Computed values

r2SCAN meta-GGA run on tetragonal (P42/nmc) ZrO2 with Ge on 3.12% of the cation sites, stress-free, one quasi-random Zr31GeO64 cell (remark: the same calculation in r2SCAN+rVV10 missed its lab check) finished: ⟨ε^S⟩, static relative permittivity = 48.1, ε_min^S (static, smallest principal value) = 18.7, middle principal static relative permittivity at fixed strain = 62.3, highest principal static k value at fixed strain = 63.2
r2SCAN with spin–orbit coupling run on Sn₃AuBa (space group I4mm, No. 107), r2SCAN-relaxed structure finished: Sharvin conductance per unit area through the (001) plane = 0.117 ×10¹⁵ S/m², Sharvin conductance per unit area through the (100) plane = 0.340 ×10¹⁵ S/m², Sharvin conductance per unit area through the (110) plane = 0.329 ×10¹⁵ S/m², Sharvin conductance per unit area through the (101) plane = 0.314 ×10¹⁵ S/m², Sharvin conductance per unit area through the (111) plane = 0.318 ×10¹⁵ S/m²